MnRuAs [P-62m], at p = 6 GPa by DFT (PBE) => density of states within about 0.2 eV of the Fermi energy 0.438 states/eV per atom, near-EF spin polarization -36.78 %, largest local spin magnetic moment μ_spin 3.947 μ_B
PtAu [R-3m] by DFT (PBEsol) => density of states within about 0.2 eV of the Fermi energy 0.577 states/eV per atom, average Fermi velocity 6.560 10⁵ m/s, E − E(Pm) -35.15 meV/atom